Al5Ni2Pt2Rh(110) surface in P4/mmm, slab thickness = 8.3 Å
functional: HSEsol+SOC
calculated E_g: 0.0 eV

Mn2SnS6 in C2/m, neutral S vacancy (next to 1 Mn and 2 Sn), 27-atom cell
functional: DFT (LDA)
remark: doubtful: the moment doesn't fit the electron count, so bands are partly filled on this k-mesh
total spin moment per cell: 16.71 μB
maximum spin magnetic moment on a single atom: 3.099 μB